MgCdAgCu (F222) by MS0 (remark: doubtful: it includes the strain energy of another functional's geometry) -> energy of mixing from MgAg2Cu and MgCd2Cu in the I4/mmm structure -22.61 meV/atom
Cu2Ag3CdMg2 (C222) by vdW-DF (remark: doubtful: it includes the strain energy of another functional's geometry) -> energy of mixing from MgAg2Cu and MgCd2Cu in the I4/mmm structure -10.52 meV/atom